Simulation summary

Q: What does a calculation of effective masses (r²SCAN on HSE06's structure, without spin-orbit coupling) give for Li2GaBS4 in #82?
A: The electron density-of-states effective mass is 0.47 mₑ, the hole density-of-states effective mass is 0.76 mₑ, the average hole effective mass is 0.80 mₑ, the smallest splitting between the lowest and next conduction bands near the conduction band minimum is 0.77 eV, the effective electron mass mn* in the direction of lowest mass is 0.41 mₑ and the electron effective mass in the heaviest direction is 0.51 mₑ.

Q: What does rev-vdW-DF2 give for AlNbS2I5 in #12?
A: The E_f is -0.65 eV atom⁻¹.

Task: estimate the r²SCAN+rVV10 result for Li8Cd2As2Se3 in #166.
Answer: volume per atom 19.0 Å3/atom

Task: estimate the r2SCAN result for AcAsS in #62.
Answer: calculated density 6.93 g/cm3, formation energy ΔEcp relative to the most competing phases -86 meV atom⁻¹ and cohesive energy 5.02 eV atom⁻¹

Q: What does HSE06 give for gamma-BiB3O6 in P21/c?
A: The computed minimum direct band gap is 4.88 eV.

Q: What does HSE06 give for Cs3Al2H3F6 in #194?
A: The computed minimum direct band gap is 6.38 eV.

Q: What does r²SCAN+rVV10 give for CsCaAs in #129?
A: The calculated density is 3.78 g/cm3, the formation energy ΔEcp relative to the most competing phases is -107 meV atom⁻¹ and the cohesive energy is 3.10 eV atom⁻¹.

Task: estimate the the study of doping limits (r²SCAN, against HSE06's band edges) result for pyrochlore Y2Pt2O7.
Answer: p-type doping limit relative to the valence band maximum -0.83 eV and n-type doping limit below the conduction band minimum 0.13 eV

Task: estimate the r2SCAN result for Ca5Si2N6 in #12.
Answer: calculated density 3.06 g/cm3, formation energy ΔEcp relative to the most competing phases 18 meV atom⁻¹ and cohesive energy 5.06 eV atom⁻¹

Task: estimate the HSE06 result for CsBa6Ru2Ir3O18 in #12.
Answer: computed band-gap energy 0.66 eV

Q: What does r2SCAN give for Ni8OSe15 in #1?
A: The E_f is -0.32 eV atom⁻¹.

Task: estimate the r²SCAN+rVV10 result for CsLiZn12Al2 in #8.
Answer: calculated density 5.81 g/cm3, formation energy ΔEcp relative to the most competing phases 58 meV atom⁻¹, cohesive energy 1.89 eV atom⁻¹ and DOS at EF 0.27 per eV per atom

Task: estimate the r2SCAN result for the (001) surface of LaZrAs in P4/nmm.
Answer: surface energy γ 0.68 J/m2

Q: What does HSE06 give for FePt2Zn in I4/mmm?
A: The computed band-gap energy is 0.00 eV.

Task: estimate the r2SCAN result for the V2W(02-21) surface in #164.
Answer: work function Φ 4.24 eV

Q: What does r2SCAN give for Ac2AsN in #11?
A: The calculated density is 8.05 g/cm3, the formation energy ΔEcp relative to the most competing phases is 58 meV atom⁻¹ and the cohesive energy is 5.16 eV atom⁻¹.